First-principles data

Task: estimate the r2SCAN result for an O atom (bonded to 2 Ga and 1 Zn; 3.46 Å from the defect) at interstitial H (charge +1; as a hydroxyl; nearest metals Ga at 2.4 Å, In at 2.7 Å, Ga at 2.8 Å, Zn at 2.9 Å and Ga at 2.9 Å) in amorphous InGaZnO4 of low density (5.53 g/cm³) (remark: not checked against measurements; a learned potential made the glass; without the cell's charged background, about 0.2 eV higher per unit of positive charge; with the core hole its sign may differ).
Answer: initial-state O 1s binding-energy shift (relative to its element's mean in the defect-free film) 0.37 eV and initial-state O 1s binding-energy shift (relative to the same atom without the defect) 0.07 eV